Ag2ZrF7 (No. 15) by r2SCAN -> average spin moment m_s per Ag site including the moments it induces 0.50 μ_B
K3TcO3 (No. 63) by r2SCAN -> average spin moment m_s per Tc site including the moments it induces 2 μ_B